Compound & Case & Functional & Remark & ETS − EIS, with the reactants adsorbed separately as the initial state [eV] \\
\hline
reaction Ir(MeCp)(chd)* + O* → Ir(cyclo[C(CH2)CHCHCHCH])(chd)* + OH* on Ir(111) precovered with 5.0 O per nm² & 1.61 nm² cell, chd: 1,3-cyclohexadiene & optB88-vdW//rev-vdW-DF2 & the same calculation in rev-vdW-DF2 missed its lab check on clean surfaces' barriers & 1.35 \\